Computed values

Q: What does r²SCAN give for iron titanium telluride (FeTiTe) (#216) (temperature: 300)?
A: The largest eigenvalue of κ_lat (r2SCAN, phonon BTE, T = 300 K) is 25.22 W m-1 K-1, the Tr(κ_L)/3 of the isotopically pure material at 300 K (BTE, r2SCAN functional) is 26.84 W m-1 K-1, the four-phonon contribution to the total scattering rate of heat-carrying phonons at 300 K (BTE, r2SCAN) is 3 %, the r2SCAN BTE mean free path Λ_50 at 50% thermal conductivity accumulation at 300 K is 69.8 nm, the lattice contribution to the thermal conductivity along a at 300 K (Boltzmann transport, r2SCAN functional) is 25.22 W m-1 K-1 and the κ_L along b at 300 K (r2SCAN, phonon BTE) is 25.22 W m-1 K-1.

Q: What does HSE give for barium lead tungsten oxide (Ba₂PbWO₆) (#225)?
A: The E_form is -2.3 eV atom⁻¹.

Task: estimate the r²SCAN+rVV10 result for sodium telluride (Na₄Te₃) (#166).
Answer: E_form -0.9 eV atom⁻¹

Task: estimate the r²SCAN result for rubidium cadmium arsenide (RbCd₄As₃) (#123).
Answer: net magnetization 0.0 μB per atom

Q: What does HSE give for BeGeN₂ (#115)?
A: The V/N is 9 Å³/atom.

Q: What does r²SCAN give for intermetallic LiHgZn (#62)?
A: The E_form is -0.2 eV atom⁻¹.

Q: What does HSE give for Li₂Be₂SiTe₅ (#5)?
A: The calculated energy gap is 2.2 eV.

Q: What does r²SCAN, from the Fermi surface give for rhodium palladium hydride (RhPdH₄) (#123)?
A: The direction-averaged plasma frequency is 5.35 eV.